Simulation summary

According to r²SCAN+D4, Bi3SbS6 (space group Pmc21) has a density of 6.19 g/cm3 and a signed distance to the hull of all other phases (positive above) of 4 meV per atom.
According to r²SCANh, Ag8AsP7N16 (space group P-4) has an atomic volume of 11.2 Å³/atom.
At the DFT (r2SCAN) level, AlTi6O3 (space group R-3m) shows an atomic volume of 12.5 Å³/atom.
According to DFT-PBEsol, W3Al (space group P4/nmm) has a shear modulus of 124 GPa and an elastic modulus of 319 GPa.
According to DFT (r2SCAN), TaFeAs (space group F-43m, No. 216) has a shear modulus of 110 GPa and an elastic modulus of 281 GPa.
At the DFT (r2SCAN) level, A-site-ordered perovskite NdCu3Ru4O12 shows a bulk modulus B of 238 GPa.
According to DFT (r2SCAN), TiTaReIn (space group P4/nmm) has a density of 12.13 g/cm3, a signed distance to the hull of all other phases (positive above) of 111 meV per atom, a cohesive energy of 5.93 eV atom⁻¹ and a density of states at the Fermi energy of 0.56 per eV per atom.
At the DFT (LDA) level, MgZrCu4 (space group F-43m, No. 216) shows an atomic volume of 13.6 Å³/atom.
According to DFT (r2SCAN), the (121) surface of Ti4CuAu3 (space group Pmm2) has a specific surface energy of 1.65 J m⁻².
According to DFT (r2SCAN), Mg3Sc2GeS4(010) surface (space group Cm, No. 8) has a specific surface energy of 0.53 J m⁻².
At the DFT (r2SCAN) level, La2Ti3O9(111) surface (space group I23, No. 197) shows a specific surface energy of 0.91 J m⁻².
At the r²SCAN+rVV10 level, TlZn8Te6Se3 (space group P1, No. 1) (ISPIN = 1) shows a formation energy from the elements of -0.54 eV atom⁻¹.